DFT-r2SCAN predicts that a neutral vacant aluminum site (Va_Al) in orthorhombic InAl2NP2 [Imm2] (relative to the pure elements, supercell of 30 atoms) has an E_f of 6.20 eV.

MACE-MPA-0 (machine-learned potential) gives a neutral vacant germanium site (Va_Ge) in tetragonal CaRh2Ge2 [I4/mmm] (relative to the pure elements, supercell of 25 atoms) an E_f of 2.56 eV.

r2SCAN+SOC predicts that a neutral vacant titanium site (Va_Ti) in hexagonal TiNbWN3 [P-6] (relative to the pure elements, supercell of 36 atoms) (remark: doubtful: it includes the strain energy of another functional's geometry) has an E_f of 4.97 eV.

MACE-MPA-0 (machine-learned potential) gives a neutral magnesium-on-gold antisite (Mg_Au) (site 3 of 3) in tetragonal Sr2MgAu4Ge3 [P-4m2] (relative to the pure elements, supercell of 30 atoms) an E_f of 1.21 eV.

DFT-r2SCAN gives a neutral vacant palladium site (Va_Pd) in rhombohedral Sc4PdNi2Cu [R-3m] (relative to the pure elements, supercell of 32 atoms) an E_f of 2.24 eV.

mBEEF predicts that a neutral vacant silicon site (Va_Si) (site 2 of 3) in monoclinic Mg3GeSi4N8 [C2] (relative to the pure elements, supercell of 32 atoms) (remark: doubtful: it includes the strain energy of another functional's geometry) has an E_f of 4.95 eV.

DFT (LDA) predicts that a neutral vacant tellurium site (Va_Te) (site 2 of 5) in monoclinic CdHg3ZnTe5 [Cm] (relative to the pure elements, supercell of 30 atoms) (remark: doubtful: it includes the strain energy of another functional's geometry) has an E_f of 3.05 eV.

MACE-MPA-0 (machine-learned potential) gives a neutral cadmium-on-zinc antisite (Cd_Zn) (site 1 of 2) in rhombohedral MgCdZn2Te4 [R3m] (relative to the pure elements, supercell of 32 atoms) an E_f of -0.02 eV.